Simulation summary

We ran r2SCAN+rVV10 on a surface Ti atom (bonded to 3 O, and to 3 F and Mo of the adsorbate; 1.0 Å above the adsorbate-free surface's top heavy atom) beside intact adsorbed MoF6 on TiN(111) with a mixed O/OH termination (O:OH = 2:1) filling all sites of the next N layer (adsorbed at an areal density of 1.08/nm²) (remark: an idealized termination; may be in another magnetic state; a bond of the surface opens) and found that its shortest Ti-O bond distance is 1.89 Å, its length of the longest titanium–oxygen bond is 2.15 Å, its shortest Ti–F_ads bond distance is 2.01 Å, its maximum bond length r_max(Ti–F_ads) is 2.04 Å and its bond length between surface Ti and adsorbate Mo is 2.53 Å.
We ran r2SCAN+rVV10 on a surface Ti atom (bonded to 5 O, and to O of the adsorbate; 0.7 Å below the adsorbate-free surface's top heavy atom) beside intact adsorbed HCOOH on bare anatase TiO2(101) (coverage 0.86 per nm²) and found that its shortest Ti-O bond distance is 1.82 Å, its length of the longest titanium–oxygen bond is 2.08 Å and its bond length between surface Ti and adsorbate O is 2.12 Å.